DFT results

| Compound | Symmetry | Method | Result |
|---|---|---|---|
| YOsGeSi | P21/m | r2SCAN | average interband ε₂ between 800 and 2500 nm 15 |
| Ba6PtAu | P-31c | r2SCAN | compression modulus 14 GPa |
| LiCu2AsSe4 | I-42m | r2SCAN | number of 3d electrons per copper atom in filled states 9.7; centroid of the occupied Cu 3d PDOS (E_VBM = 0) -2.13 eV; number of 4s electrons per arsenic atom in filled states 1.6; centroid of the occupied As 4s PDOS (E_VBM = 0) -12.66 eV; number of 4p electrons per arsenic atom in filled states 2.8; number of 4p electrons per selenium atom in filled states 4.7 |
| tetragonal BaAu4Al4 | P4_2/nmc | r2SCAN | Bader partial charge averaged over Ba sites 1.33 e; Bader partial charge averaged over Au sites -1.99 e; Bader partial charge averaged over Al sites 1.66 e |
| cubic Cs2KUCl6 | Fm-3m | r²SCAN+U | m(U) 2.70 Bohr magnetons |
| monoclinic Cs3NpBr6 | P2_1/c | r²SCAN+U | E_f -2.04 eV per atom |
| Rb2(O2)(OH) | Fmmm | r2SCAN | atomic volume 17.2 Å3/atom |
| tetragonal Sc5Co2Ge | I4/mcm | r2SCAN | nearest-neighbour Co–Co distance 2.19 Å; d_NN(Sc–Co) 2.68 Å; d_NN(Sc–Ge) 2.89 Å |
| La4SbAs2S | Imma | r²SCAN+rVV10 | volume-normalised absorption cross-section of a small spherical particle in water over 400–700 nm 10 μm²/μm³; volume-normalised absorption cross-section of a small spherical particle in water over 700–1350 nm 4.9 μm²/μm³ |
| KBaEuWO6 | F-43m | r2SCAN | unsigned on-site spin magnetic moment (Eu, w/ SOC) 5.88 Bohr magnetons; total spin magnetization with SOC 5.98 μB per formula unit |
| tetragonal Ti4WBi2 | I4/mcm | r2SCAN | average Bader volume per Ti atom 12.8 Å3; average Bader volume per W atom 24.9 Å3; average Bader volume per Bi atom 35.7 Å3 |
| monoclinic AgAu4 | C2/m | r2SCAN | Bader partial charge averaged over Ag sites 0.27 e; Bader partial charge averaged over Au sites -0.07 e |
| monoclinic Rb2Ag4S3 | C2/m | r2SCAN | energy above the convex hull 1 meV atom⁻¹; E_coh per atom 3.03 eV per atom; density ρ 5.30 g/cc |
| orthorhombic Mg30FeCrO32 | Pmmm | r²SCAN+U | average Bader volume per Mg atom 4.5 Å3; average Bader volume per Fe atom 9.0 Å3; average Bader volume per Cr atom 9.2 Å3; average Bader volume per O atom 14.0 Å3 |
| monoclinic CaCuGe3 | C2/m | r2SCAN | magnitude of e²qQ/h at the Cu site 13.9 MHz; highest Cu NQR frequency 7.02 MHz |
| orthorhombic YFeGe2 | Pnma | r2SCAN | number of 4d electrons per yttrium atom in filled states 2.2; centroid of the occupied Y 4d PDOS (E_F = 0) -2.90 eV; number of 3d electrons per iron atom in filled states 6.8; centroid of the occupied Fe 3d PDOS (E_F = 0) -2.66 eV; number of 4s electrons per germanium atom in filled states 1.3; centroid of the occupied Ge 4s PDOS (E_F = 0) -9.51 eV |
| rhombohedral Rb6OsF12 | R-3 | r2SCAN | E_f -2.48 eV per atom |
| triclinic C24H22FeN4O2 | P-1 | r²SCAN with spin–orbit coupling | SOC-induced valence-band spin splitting 0.00 meV; valence-band spin-splitting coefficient α 0.00 eV Å; conduction-band spin splitting 0.00 meV; spin-splitting strength α in the conduction band 0.00 eV Å |
| rhombohedral ZrTa3Fe8 | R3m | r2SCAN | m(Zr) -0.49 Bohr magnetons |
| orthorhombic Mg5RuZn6 | Cmmm | r2SCAN | volume-normalised absorption cross-section of a small spherical particle in water over 400–700 nm 10 μm²/μm³; volume-normalised absorption cross-section of a small spherical particle in water over 700–1350 nm 3.6 μm²/μm³ |
| CaSc2HfS6 | R3 | r2SCAN | Bader partial charge averaged over Ca sites 1.53 e; Bader partial charge averaged over Sc sites 1.90 e; Bader partial charge averaged over Hf sites 2.30 e; Bader partial charge averaged over S sites -1.27 e |
| Fr2LiBiI6 | Fm-3m | r²SCAN+rVV10 | average Bader volume per Fr atom 47.0 Å3; average Bader volume per Li atom 4.2 Å3; average Bader volume per Bi atom 23.5 Å3; average Bader volume per I atom 51.5 Å3 |
| Zr5Zn3 | P4/mmm | r2SCAN | E_f -0.23 eV per atom |
| KCaAlH6 | P312 | r2SCAN | E_f -0.34 eV per atom |